c-BN, vacancy–Si defect pair (V(B)–Si(B)), charge +1, spin 3/2, about Cs symmetry, nucleus: B with 4 N at 1.53 to 1.58 Å, 1.53 Å from the atom with the most spin | DD-PBE0 on HSE06 geometries | isotropic component of the boron-11 hyperfine interaction -6.31 MHz | A_dip(¹¹B) (A∥ = A_iso + 2A_dip) 1.13 MHz | CQ(¹¹B) 0.26 MHz | spin-up minus spin-down electron count in the atom's Voronoi cell -0.003 electrons